Simulation summary

Q: What does PET-OMat-S (machine-learned potential) give for ZrNb2W in P4/mmm?
A: The elastic modulus C$_{44}$ is 26.59 GPa, the ν$_{VRH}$ is 0.388, the speed of sound (longitudinal, polycrystalline) is 4.290 km/s, the aggregate shear-wave velocity V$_S$ is 1.832 km/s and the Θ$_D$ (elastic) is 231.6 K.

Q: What does HISS give for tetragonal Cu$_2$GaLaTi in I$\bar{4}$m2 (remark: doubtful: it relaxed to a cell whose proportions differ from the given one's by over 8%)?
A: The volume per atom is 19 Å3/atom.

Q: What does PET-OMat-S (machine-learned potential) give for orthorhombic Co$_3$Fe$_3$Si$_3$TaTi$_2$ in Imm2?
A: The volume per atom is 12 Å3/atom.

Task: estimate the LAK result for WH in P63/mmc (-4.5% biaxial strain in the (0001) plane).
Answer: volume per atom 9 Å3/atom

Q: What does rev-vdW-DF2 give for tetragonal CdMgTe$_2$ in P4/mmm (remark: without LO-TO splitting)?
A: The highest optical phonon frequency at Γ is 146 cm^-1.

Task: estimate the DFT-HSE06 result for triclinic GeO$_4$Si in P1 (pressurized to 6 GPa).
Answer: computed bandgap 6.6 eV

Q: What does DFT-PBEsol give for CSi7 in R3 (remark: doubtful: the cells may differ in a second way, such as a distortion that only some of them made, so their differences needn't come from the stated change)?
A: The elastic modulus C$_{33}$ is 33.16 GPa and the elastic modulus C$_{44}$ is 58.64 GPa.

Q: What does r²SCAN+D3(BJ) give for CsRbAuBi in Ama2 (on the lattice of CsKAuBi)?
A: The computed smallest direct gap is 1.292 eV.

Q: What does r²SCAN+D3(BJ) give for triclinic AlBrClI in P1 (remark: doubtful)?
A: The harmonic average of the effective mass of holes over crystal directions is 3.017 m₀.

Q: What does DFT-HSE06 give for monoclinic Ag$_2$Cu$_3$Pt in P2/m?
A: The volume per atom is 14 Å3/atom.

Task: estimate the r²SCAN+rVV10 result for Ga3AlP2Sb2 in Pmm2.
Answer: volume per atom 24 Å3/atom

Task: estimate the DFT-r2SCAN result for rhombohedral LaNiSi$_2$ in R3m (constrained to the SrNiSi$_2$ lattice).
Answer: electronic density of states near the Fermi level (within about 0.2 eV) 0.475 states/eV per atom, average Fermi velocity 4.143 10⁵ m/s, direction-averaged ω$_p$ 3.632 eV, intraband plasma frequency ω$_p$ (E ∥ ab) 3.846 eV, Drude plasma energy ħω_p along the c axis 3.161 eV and product of resistivity and electron mean free path, averaged over directions 18.36 10⁻¹⁶ Ω m²

Task: estimate the BEEF-vdW result for monoclinic CuGe$_3$NiO$_8$ in Cm (under biaxial strain of -0.75% in the (100) plane) (remark: doubtful: the cell isn't fully relaxed).
Answer: largest local magnetic moment (spin contribution) 1.602 μB, total energy per atom referenced to zero strain 2.503 meV/atom and average in-plane stress (tensile positive) -2.716 GPa

Task: estimate the DFT (LDA) result for tetragonal Fe$_4$Mo in I4/m.
Answer: electronic density of states near the Fermi level (within about 0.2 eV) 0.808 states/eV per atom, spin polarization near E$_F$ 4.54 % and largest local magnetic moment (spin contribution) 2.116 μB

Task: estimate the r²SCAN+D3(BJ) result for tetragonal KNa$_2$O$_4$V in I$\bar{4}$2m.
Answer: static k value 7

Task: estimate the DFT-r2SCAN result for cubic FeHfInIr in F$\bar{4}$3m (under biaxial strain of -2.4% in the (110) plane).
Answer: computed bandgap 0.0 eV

Q: What does vdW-DF give for Sr2IrRhN2 in Pmmm?
A: The ΔH$_f$ is -0.9 eV/atom.

Q: What does DFT-HSE06 give for orthorhombic InSiTe$_4$TlZn in I222?
A: The ΔH$_f$ is -0.3 eV/atom.

Q: What does DFT-HSE06 give for monoclinic Al$_2$GaInN$_5$Sc in Cm?
A: The ΔH$_f$ is -1.0 eV/atom.

Task: estimate the OFR2 result for NbSi in P213.
Answer: computed bandgap 0.0 eV

Q: What does SevenNet-0 (machine-learned potential) give for tetragonal GeInPt$_6$ in P4/mmm?
A: The volume per atom is 16 Å3/atom.

Q: What does DFT-r2SCAN give for Cu2SiO3 in Cmc21 (remark: doubtful)?
A: The K$_0$ is 62 GPa.

Q: What does DFT (LDA) give for monoclinic CaCdCl$_2$F$_2$ in P2/m (remark: doubtful: it includes the strain energy of another functional's geometry)?
A: The ΔH$_f$ is -2.6 eV/atom.

Q: What does DFT-r2SCAN give for tetragonal AgBa$_2$CuF$_2$Te$_2$ in P$\bar{4}$m2 (pressurized to 1 GPa)?
A: The frequency of the lowest Γ-point optical mode (negative values denote imaginary frequencies) is 10.70 cm^-1, the mean high-frequency relative permittivity is 5.934 and the static refractive index n(0) averaged over directions is 2.436.

Q: What does TASK give for triclinic C$_2$INO in P$\bar{1}$ (constrained to the C$_2$BrNO lattice)?
A: The computed bandgap is 2.7 eV.

Task: estimate the PET-MAD-S 1.6 (machine-learned potential) result for tetragonal Cs$_2$Mg$_2$PSb in P4mm.
Answer: volume per atom 32 Å3/atom

Q: What does LDA+U give for CuAgN2C2O2 in C2/m (remark: doubtful: it includes the strain energy of another functional's geometry)?
A: The energy relative to the composition-weighted average of AgNCO and CuNCO in their Cmcm forms is 10.39 meV/atom.

Q: What does PET-OMAD-S (machine-learned potential) give for orthorhombic GaGe$_3$Ti$_2$ in Amm2 (under biaxial strain of +2.4% in the (001) plane)?
A: The total energy per atom referenced to zero strain is 14.13 meV/atom and the average in-plane stress (tensile positive) is 5.755 GPa.

Q: What does DFT-HSE06 give for hexagonal AsAuO$_2$Ti$_4$ in P$\bar{6}$m2?
A: The electronic density of states near the Fermi level (within about 0.2 eV) is 0.319 states/eV per atom.

Q: What does DFT-r2SCAN give for tetragonal As$_2$BaRh$_2$ in I4/mmm (constrained to the BaRh$_2$P$_2$ lattice)?
A: The mean nearest-neighbour distance is 2.595 Å and the mean distance d$_{avg}$ of the 4 nearest atoms from the As site is 2.415 Å.

Task: estimate the DFT-r2SCAN result for RhPt3 in Pm-3m.
Answer: electronic density of states near the Fermi level (within about 0.2 eV) 1.706 states/eV per atom, average Fermi velocity 3.584 10⁵ m/s, direction-averaged ω$_p$ 8.150 eV and product of resistivity and electron mean free path, averaged over directions 3.745 10⁻¹⁶ Ω m²

Q: What does DFT-HSE06 give for tetragonal Ga$_2$LaLuZr in I$\bar{4}$m2?
A: The volume per atom is 25 Å3/atom.